Simulation summary

MgHgZnTe3 (space group #156) by GGA-PBEsol -> electron effective mass 0.05 mₑ
rutile MgF2 (space group #136), F_i^0 defect, 24-atom supercell by GGA-PBEsol -> net spin magnetic moment per cell 1 μ_B, largest local magnetic moment (spin contribution) 0.428 μ_B